Simulation summary

Crystal & Symmetry & Functional & Result \\
\hline
K$_2$CuRhCl$_6$ & Fm$\bar{3}$m, no. 225 & r2SCAN & volume 23 Å³/atom \\
YPd$_3$Al$_9$ & R32, no. 155 & r2SCAN & mean interband ε2 from 800 to 2500 nm 19 \\
Au$_4$InSn$_2$Bi & I4/mmm, no. 139 & r2SCAN & states at the Fermi level per eV per atom of its element (Bi 6p) 0.55 \\
ZrZn$_3$ & P6$_3$/mmc, no. 194 & r2SCAN & mean Bader charge (Zr) 1.39 e; mean Bader charge (Zn) -0.46 e \\
Zr$_2$Ni$_4$AlSi$_3$ & P$\bar{4}$m2, no. 115 & r2SCAN & nearest neighbours (Ni–Si) 2.19 Å; nearest neighbours (Ni–Al) 2.30 Å; nearest neighbours (Zr–Si) 2.90 Å \\
Heusler Ru$_2$TiAl & Fm$\bar{3}$m, no. 225 & r2SCAN & bulk modulus 226 GPa \\
MnV(P$_2$O$_7$)$_2$ & P1, no. 1 & r2SCAN+U & effective density of valence states at 300 K 5.5e+20 per cm³; distance to the next valence band of its spin 0.80 eV; distance to the valence top of the other spin 0.85 eV \\
C6H13HgNO2Se & P21 & r2SCAN+rVV10 & mean Bader basin volume (N) 12.0 Å³; mean Bader basin volume (H) 6.2 Å³; mean Bader basin volume (Hg) 27.2 Å³; mean Bader basin volume (C) 8.9 Å³; mean Bader basin volume (O) 15.9 Å³; mean Bader basin volume (Se) 33.9 Å³ \\
RbCo$_2$ScCl$_8$ & C2/m, no. 12 & HSE06 & computed least direct gap 4.24 eV \\
PaSnBr$_6$ & C2/m, no. 12 & r2SCAN+rVV10 & distance to the next valence band of its spin 1.31 eV \\
CsKTeO$_3$ & P$\bar{3}$m1, no. 164 & r2SCAN & mean Bader basin volume (Cs) 34.7 Å³; mean Bader basin volume (K) 19.9 Å³; mean Bader basin volume (Te) 24.8 Å³; mean Bader basin volume (O) 18.8 Å³ \\
NbNi$_5$Zn$_2$ & I4/mmm, no. 139 & r2SCAN & elastic constant (C11) 280 GPa; elastic constant (C12) 148 GPa; elastic constant (C13) 162 GPa; elastic constant (C33) 255 GPa; elastic constant (C44) 127 GPa; elastic constant (C66) 118 GPa \\